extra Al atom in porous OSG (SiCOH) with CH3:Si = 2:3, charge 0, mean over cells' lowest sites by DD-PBE0 on r2SCAN geometries (remark: not checked against measurements; the glass is a bond-switching model) -> E$_{sol}$ vs. isolated Al atom -1.14 eV
P42/nmc tetragonal modification of ZrO$_2$, clamped to the polar phase's (011) plane at +2% biaxial strain, in its own lowest orientation by r2SCAN+rVV10 -> V/N$_{cation}$ 34.71 Å^3, mean in-plane stress (tensile positive) 5.5 GPa
a free-standing (011) film of 8 cation layers cut from polar orthorhombic (Pca21) HfO2, polar axis c, with 3 × (O replaced by NH) on each face per 37 Å² cell by r2SCAN+rVV10 (remark: not checked against measurements) -> layer-resolved ECoN, cation layer 1 from the positive (P+) polar surface 5.6, layer-resolved ECoN, cation layer 2 from the positive (P+) polar surface 6.5, layer-resolved ECoN, cation layer 3 from the positive (P+) polar surface 6.7, layer-resolved ECoN, cation layer 4 from the positive (P+) polar surface 6.4, layer-resolved ECoN, cation layer 5 from the positive (P+) polar surface 6.5, layer-resolved ECoN, cation layer 6 from the positive (P+) polar surface 6.6
a-SiO$_2$ (4.1 OH/nm²), band of the torsion of OH bonded to Si (one mode per cell) at the reacting site before the step O-H* + SiMe2(NMe2)2 → O-SiMe(NMe2)2* + CH4, 1.5 nm² cell by DFT-PBEsol (remark: not checked against measurements; one small patch, and a learned potential made the glass; less sure, as it couples to atoms that were held; rough, from few k-points) -> I$_{IR}$ per cell (in-plane, x + y) 6.9 km/mol
the aqueous cleavage of the Hf-O bond of HfF3-OSi(OH)3 (a cluster model of a silicate of Hf) by HF, 3 further explicit waters, etchant at 1 mol/L, a path on which the metal first binds the new group by LC-ωPBE-D3(BJ)/SMD//B3LYP-D4 (remark: this method missed its lab check; the change with temperature is unreliable; the metal has fewer neighbors than in many solids, so may react far more easily than its film; the metal may hold too few waters; ωB97M-V's barriers on metals are below measured ones; forms with a further bridge, which can be much lower, were left out) -> base-10 logarithm of the per-bond Eyring rate in s⁻¹ at 80 °C and an etchant concentration of 1 mol L⁻¹ 6.9
two-atom system of uncharged Ni and Rb in free space, lowest electronic state found, spin-unrestricted by scalar-relativistic CCSD(T) (remark: unlike r2SCAN's) -> N↑ − N↓ at 0.4 Å separation 1
H_i in amorphous InGaZnO$_4$, 168-atom sample no. 7 by DD-PBE0 (remark: a learned potential made the glass; the activation energy is too high, to judge by measurements) -> E$_m$ (long-range, from the deepest site), q = +1 1.20 eV
amorphous In-Sn-Zn-O (In:Sn:Zn = 3:1:2) by TASK (remark: a learned potential made the glass; not checked against measurements) -> mean effective mass of electrons 0.252 mₑ
palladium silicide in P$\bar{6}$2m, No. 189, free-standing [0001] nanowire (d = 0.45 nm), 4 atoms per repeat, as Pd2Si2, 300 K, current along the wire by RPBE on rescaled r2SCAN geometries (remark: not checked against measurements; partly reconstructed from the ideal cut) -> G$_{ball}$ (ΔE$_F$ = -0.2 eV) 0.411 G₀, G$_{ball}$ (ΔE$_F$ = -0.1 eV) 0.0130 G₀, G$_{ball}$ (ΔE$_F$ = +0.1 eV) 0.0280 G₀, G$_{ball}$ (ΔE$_F$ = +0.2 eV) 0.795 G₀
orthorhombic Pca2_1 ZrO$_2$ with La and Ga on 3.12% and 3.12% of the cation sites and compensating V_O on 1.56% of the O sites, stress-free, one quasi-random Zr30LaGaO63 cell, uniform polarization reversal with oxygen crossing the cation planes, through Pbcm by DFT (LDA) (remark: not checked against measurements) -> ferroelectric switching energy barrier 120.7 meV per formula unit, energy difference between the reversed and initial states at fixed dopant positions -0.9 meV per formula unit, P$_s$ along c (ΔP/2) 66.2 μC cm⁻²
β-Si3N4(0001) with 6.0 NH2 and 6.0 NH per nm², reaction N-H* + N-SiH2Cl* → (N)2SiH2* + HCl (later ligand exchange; following N-H* + SiH2Cl2 → N-SiH2Cl* + HCl; the grafted Si is bonded to one NH of the surface), 1.50 nm² cell by transition-state theory on rev-vdW-DF2//r2SCAN+rVV10 (remark: r2SCAN+rVV10 missed its lab check on barriers; may be largely strain; the products lie above the transition state) -> log10(k/s⁻¹) at 100 °C -10.8, log10(k/s⁻¹) at 200 °C -6.0, log10(k/s⁻¹) at 300 °C -2.9, log10(k/s⁻¹) at 400 °C -0.7
amorphous In-Ga-Zn-O (In:Ga:Zn = 4:2:3), O atom (bonded to 1 In, 1 Ga and 2 Zn at 1.90 to 2.27 Å), defect-free, quenched sample 3 by HSE06 on r2SCAN geometries (remark: such values missed their lab check; a learned potential made the glass) -> ¹⁷O quadrupolar coupling constant C_Q 1.75 MHz
bare Ru(0001) surface, tricarbonyl(2,3-dimethylbutadiene)ruthenium adsorbed on a full inhibitor layer of pyridine (bound by pyridine → pyridine*; 2.5 per nm²), less one molecule per cell,, 1.57 nm² cell by r2SCAN+rVV10 (remark: not checked against measurements) -> adsorption energy for molecular (undissociated) adsorption, negative if favourable -3.84 eV
the gas-phase dissociative electron attachment e⁻ + CF2I2 → CF2I⁻ + I by ωB97M-V//ωB97X-D3(BJ) (remark: not checked against measurements) -> thermodynamic threshold (T = 0 K) -0.58 eV
pristine Co(0001), Cl atom (bonded to Mo) of intact adsorbed MoCl5, coverage 1.19 per nm² by RPBE ΔSCF on r2SCAN+rVV10 geometries (remark: not checked against measurements; at best metastable, as a reacted form is lower; a charge-transfer final state, so the main line may lie higher) -> Cl 2p3/2 binding energy shift relative to Cl bonded to H in gas-phase HCl (work function of the adsorbate-free surface added) -5.00 eV
amorphous-state HfOF$_2$, reaction Hf(hfac)4* → Hf vacancy + Hf(hfac)4(g) at a top Hf atom (originally bonded to 6 F), 1.39 nm² cell by rev-vdW-DF2//r2SCAN+rVV10 (remark: not checked against measurements; a state may be metastable; crowded by its periodic images; one site of one small amorphous model) -> energy to desorb the etch product 1.21 eV